DFT results

With VASP (PBEsol, Makov-Payne), we obtain for vacant triply coordinated oxygen site next to one Sn and one Sc atom in HfO2 with Δμ(O) set to −3 eV (remark: Fermi level 2 eV below the conduction edge) a formation energy of 1.63 eV.